When an Au_{i}⁰ center in MnAu14Ge (space group Amm2) (32-atom cell, from the pure elements) is calculated with vdW-DF-C09 (remark: doubtful: it includes the strain energy of another functional's geometry), the defect formation enthalpy ΔHf is 2.24 eV.

When a Hf_{i}⁰ center in In2HfSe3 (space group P21/m) (48-atom cell, from the pure elements) is calculated with optPBE-vdW (remark: doubtful: it includes the strain energy of another functional's geometry), the defect formation enthalpy ΔHf is 1.60 eV.

We ran BEEF-vdW on a C_{i}⁰ center in Ba2TaRuO6 (space group P4/mmm) (30-atom cell, from the pure elements) (remark: doubtful: it includes the strain energy of another functional's geometry) and found that its defect formation enthalpy ΔHf is 3.45 eV.

When a neutral In-on-Ga antisite in In3GaP2Sb2 (space group R3m) (32-atom cell, from the pure elements) is calculated with AM05 (remark: doubtful: it includes the strain energy of another functional's geometry), the defect formation enthalpy ΔHf is 0.35 eV.

When a Ti_{Ge}⁰ center in Ti3Ta2Ge3 (space group P63/mcm) (32-atom cell, from the pure elements) is calculated with r2SCAN, the defect formation enthalpy ΔHf is 2.27 eV.

We ran r2SCAN on a neutral C vacancy in HfZr4C4 (space group I4/m) (36-atom cell, from the pure elements) and found that its defect formation enthalpy ΔHf is 2.29 eV.

We ran r²SCAN+rVV10 on a Va_{P}⁰ center (site 7 of 7) in In3GaAl3P7 (space group Cm) (42-atom cell, from the pure elements) and found that its defect formation enthalpy ΔHf is 2.42 eV.

When a B_{i}⁰ center in Mg5LaY2 (space group I4/mmm) (40-atom cell, from the pure elements) is calculated with r2SCAN, the defect formation enthalpy ΔHf is 0.24 eV.

We ran SevenNet-l3i5 (machine-learned potential) on a B_{i}⁰ center in Hf5Te8 (space group C2/m) (26-atom cell, Hf-rich) and found that its defect formation enthalpy ΔHf is 1.10 eV.

We ran HSE06 on a neutral Li interstitial in Sc2GeSe4 (space group R3m) (28-atom cell, from the pure elements) (remark: doubtful: it includes the strain energy of another functional's geometry) and found that its defect formation enthalpy ΔHf is -1.53 eV.

We ran PBEsol on an Al_{In}⁰ center (site 4 of 4) in In4GaAl2As7 (space group R3m) (42-atom cell, from the pure elements) and found that its defect formation enthalpy ΔHf is -0.56 eV.

When a Va_{Pd}⁰ center (11-fold site) in Pd3Ni3Ag2Sn4 (space group P2/m) (24-atom cell, from the pure elements) is calculated with r2SCAN, the defect formation enthalpy ΔHf is 0.54 eV.

When a neutral Bi vacancy in SrBi2O6 (space group P-31m) (27-atom cell, from the pure elements) is calculated with PBEsol, the defect formation enthalpy ΔHf is 8.54 eV.

We ran HSE06+D3(BJ) on a Va_{Sb}⁰ center (site 2 of 2) in BiInSb2Te6 (space group P1) (30-atom cell, from the pure elements) (remark: doubtful: it includes the strain energy of another functional's geometry) and found that its defect formation enthalpy ΔHf is 2.79 eV.

When a Si_{Ge}⁰ center (site 6 of 7) in Sn8Ge7Si (space group P3m1) (48-atom cell, from the pure elements) is calculated with HSE06 (remark: doubtful: it includes the strain energy of another functional's geometry), the defect formation enthalpy ΔHf is 0.25 eV.

We ran PBEsol on a Va_{Ba}⁰ center (12-fold site) in Ba3Ti2S7 (space group I4/mmm) (24-atom cell, from the pure elements) (remark: doubtful: the cell's symmetry or starting geometry may have kept it from a lower structure) and found that its defect formation enthalpy ΔHf is 6.80 eV.